First-principles data

Calculations on Ga substituting for In (5-fold site) in Cd3In2O6 (space group R3m) (1 in 6) with GGA-PBEsol yield a calculated occupied-unoccupied gap of 0.000 eV.